Computed values

Task: estimate the MS1 result for Lu2HfZrN2O4 (C2).
Answer: harmonic mean of the directional hole effective masses 1.012 m_e

Task: estimate the r²SCAN result for Cd$_{5}$SSe$_{4}$ (R3m).
Answer: harmonic mean of the directional hole effective masses 0.267 m_e

Task: estimate the GGA-PBEsol result for SrCaBi$_{2}$O$_{6}$ (R3).
Answer: harmonic mean of the directional hole effective masses 2.403 m_e, Hill-averaged shear modulus G$_{H}$ 41.93 GPa, polycrystalline Young's modulus (Hill) 108.9 GPa, elastic stiffness c11 169.0 GPa, elastic stiffness c12 87.89 GPa and elastic stiffness c13 57.83 GPa

Q: What does rev-vdW-DF2 give for NaCd2GaSe2S2 (Fmm2)?
A: The harmonic mean of the directional hole effective masses is 0.362 m_e and the mixing enthalpy with respect to I$\bar{4}$2m NaCd$_{2}$GaS$_{4}$ and I$\bar{4}$2m NaCd$_{2}$GaSe$_{4}$ is 4.340 meV per atom.

Q: What does LDA give for Sr5BaO6 (C2/m)?
A: The harmonic mean of the directional hole effective masses is 1.099 m_e.

Task: estimate the optB88-vdW result for Cs$_{2}$Au$_{2}$Se$_{3}$S (Amm2).
Answer: harmonic mean of the directional hole effective masses 1.033 m_e

Task: estimate the r²SCAN result for BeCdSi$_{2}$P$_{4}$ (I$\bar{4}$).
Answer: harmonic mean of the directional hole effective masses 0.322 m_e

Task: estimate the HSE result for antimony phosphate (Cmcm) (remark: doubtful).
Answer: harmonic mean of the directional hole effective masses 0.634 m_e

Q: What does GGA-PBEsol give for Mg$_{2}$ZnCd$_{2}$S$_{2}$Te$_{3}$ (Cm)?
A: The harmonic mean of the directional hole effective masses is 0.490 m_e, the Hill-averaged shear modulus G$_{H}$ is 16.00 GPa, the polycrystalline Young's modulus (Hill) is 42.98 GPa, the frequency of the highest optical mode at Γ in the computed cell is 337.7 1/cm, the mixing enthalpy with respect to Imm2 Mg$_{2}$Cd$_{3}$S$_{2}$Te$_{3}$ and Imm2 Mg$_{2}$Zn$_{3}$S$_{2}$Te$_{3}$ is 5.678 meV per atom and the Poisson's ratio ν$_{H}$ in the Hill approximation is 0.343.

Task: estimate the rVV10 result for MgMn$_{2}$O$_{8}$ (P$\bar{3}$m1) (remark: doubtful).
Answer: harmonic mean of the directional hole effective masses 2.520 m_e

Task: estimate the OFR2 result for In$_{2}$MnHgF$_{6}$ (Fm$\bar{3}$m).
Answer: harmonic mean of the directional hole effective masses 2.454 m_e and maximum atom-resolved spin moment 2.774 μ_B

Q: What does GGA-PBEsol give for CsZnAs (P$\bar{6}$m2)?
A: The harmonic mean of the directional hole effective masses is 0.153 m_e, the Hill-averaged shear modulus G$_{H}$ is 21.62 GPa, the polycrystalline Young's modulus (Hill) is 53.30 GPa, the elastic stiffness c11 is 86.31 GPa and the elastic stiffness c12 is 27.80 GPa.

Q: What does SCAN+rVV10 give for Li$_{2}$Ba$_{2}$PAs (P$\bar{6}$m2)?
A: The harmonic mean of the directional hole effective masses is 0.333 m_e.

Q: What does r²SCAN+rVV10 give for Pb$_{4}$CdS$_{4}$Se (R3m)?
A: The harmonic mean of the directional hole effective masses is 0.233 m_e.

Task: estimate the HLE16 result for Pb$_{6}$Se$_{3}$TeS$_{2}$ (C2/m).
Answer: harmonic mean of the directional hole effective masses 0.222 m_e

Task: estimate the r²SCAN+SOC result for FrBiF$_{6}$ (R$\bar{3}$) (remark: doubtful).
Answer: harmonic mean of the directional hole effective masses 3.175 m_e

Task: estimate the GGA-PBEsol result for CuCd$_{2}$GaTe$_{4}$ (I$\bar{4}$).
Answer: harmonic mean of the directional hole effective masses 0.093 m_e, Hill-averaged shear modulus G$_{H}$ 19.11 GPa, polycrystalline Young's modulus (Hill) 50.61 GPa, elastic stiffness c11 64.85 GPa and elastic stiffness c12 40.19 GPa

Task: estimate the GGA-PBEsol result for Mg$_{2}$BeSe$_{3}$ (Cc).
Answer: harmonic mean of the directional hole effective masses 0.502 m_e, Hill-averaged shear modulus G$_{H}$ 22.21 GPa, polycrystalline Young's modulus (Hill) 58.84 GPa, Poisson's ratio ν$_{H}$ in the Hill approximation 0.325 and longitudinal wave speed c$_{L}$ in a polycrystal 4.877 km s⁻¹

Q: What does PBEsol+D3(BJ) give for BaMgTeSe (Pm)?
A: The harmonic mean of the directional hole effective masses is 0.288 m_e and the mixing enthalpy with respect to R3m BaMgTe$_{2}$ and R3m BaMgSe$_{2}$ is 29.03 meV per atom.

Task: estimate the GGA-PBEsol result for KLiCdS2 (P2/c) (remark: doubtful).
Answer: harmonic mean of the directional hole effective masses 0.793 m_e

Task: estimate the LAK result for B$_{5}$N$_{4}$P (I$\bar{4}$).
Answer: harmonic mean of the directional hole effective masses 0.533 m_e

Task: estimate the GGA-PBEsol result for LiNaGa$_{2}$S$_{4}$ (I$\bar{4}$).
Answer: harmonic mean of the directional hole effective masses 0.677 m_e, Hill-averaged shear modulus G$_{H}$ 15.04 GPa, polycrystalline Young's modulus (Hill) 40.23 GPa, elastic stiffness c11 71.13 GPa, elastic stiffness c12 29.34 GPa and elastic stiffness c13 36.87 GPa

Task: estimate the r²SCAN result for Hf2P2Se (P-3m1).
Answer: harmonic mean of the directional hole effective masses 0.204 m_e

Q: What does r²SCAN give for MgCd$_{4}$SeS$_{4}$ (I$\bar{4}$)?
A: The harmonic mean of the directional hole effective masses is 0.429 m_e, the frequency of the highest optical mode at Γ in the computed cell is 335.4 1/cm and the mixing enthalpy with respect to I$\bar{4}$ MgCd$_{4}$S$_{5}$ and I$\bar{4}$ MgCd$_{4}$Se$_{5}$ is -2.136 meV per atom.

Q: What does rSCAN give for NaBeAs (P4/nmm)?
A: The harmonic mean of the directional hole effective masses is 0.303 m_e.

Task: estimate the r²SCAN+SOC result for CsPSSe$_{2}$ (Immm).
Answer: harmonic mean of the directional hole effective masses 1.028 m_e

Q: What does GGA-PBEsol give for Mg$_{2}$SeS$_{3}$ (Pm) (remark: doubtful: it relaxed to a cell whose proportions differ from the given one's by over 8%)?
A: The harmonic mean of the directional hole effective masses is 0.604 m_e, the frequency of the highest optical mode at Γ in the computed cell is 476.3 1/cm and the mixing enthalpy with respect to R$\bar{3}$m MgSe$_{2}$ and R$\bar{3}$m MgS$_{2}$ is 14.27 meV per atom.

Task: estimate the GGA-PBEsol result for Be2GeSiAs4 (I-4).
Answer: harmonic mean of the directional hole effective masses 0.197 m_e

Q: What does rVV10 give for Sn$_{3}$S$_{4}$Se$_{2}$ (C2/m) (remark: doubtful)?
A: The harmonic mean of the directional hole effective masses is 0.609 m_e.

Task: estimate the GGA-PBEsol result for CsKSb2O4 (C2) (remark: doubtful: it relaxed to a cell whose proportions differ from the given one's by over 8%).
Answer: harmonic mean of the directional hole effective masses 2.561 m_e, Hill-averaged shear modulus G$_{H}$ 10.38 GPa, polycrystalline Young's modulus (Hill) 26.48 GPa, frequency of the highest optical mode at Γ in the computed cell 597.2 1/cm, mixing enthalpy with respect to C2/c CsSbO$_{2}$ and C2/c KSbO$_{2}$ 17.35 meV per atom and Poisson's ratio ν$_{H}$ in the Hill approximation 0.276

Q: What does mTASK give for LiZrIrSi (F$\bar{4}$3m)?
A: The harmonic mean of the directional hole effective masses is 0.624 m_e.

Task: estimate the LDA result for Ac$_{2}$SH$_{4}$ (R$\bar{3}$m).
Answer: harmonic mean of the directional hole effective masses 0.353 m_e, Hill-averaged shear modulus G$_{H}$ 40.98 GPa, polycrystalline Young's modulus (Hill) 103.8 GPa, elastic stiffness c11 151.6 GPa and elastic stiffness c12 49.30 GPa